First-principles data

Calculations on H_i in a-In-Sn-O (In:Sn = 1:1) (charge state -1, H bonded to two In atoms (1.86 and 1.91 Å), closest O 2.46 Å away from H) with DFT (r2SCAN) (remark: a learned potential made the glass; this method's wavenumbers just missed their lab check) yield a highest harmonic vibrational frequency of H of 1513 cm⁻¹ and a net charge on H by Bader partitioning of -0.42 e.

With DFT (r2SCAN), we obtain for interstitial hydrogen in amorphous indium silicon zinc oxide (In:Si:Zn = 3:1:2) (charge state -1, H bonded to two In atoms (1.86 and 2.19 Å), closest O 2.62 Å away from H) (remark: a learned potential made the glass; this method's wavenumbers just missed their lab check) a highest harmonic vibrational frequency of H of 1274 cm⁻¹ and a net charge on H by Bader partitioning of -0.42 e.

Calculations on an H-occupied O vacancy in amorphous In-Si oxide with In:Si = 5:1 (charge -1, H coordinated to Si at 1.46 Å, nearest-neighbour O of H at 2.40 Å) with DFT (r2SCAN) (remark: a learned potential made the glass; this method's wavenumbers just missed their lab check) yield a highest harmonic vibrational frequency of H of 2261 cm⁻¹ and a net charge on H by Bader partitioning of -0.72 e.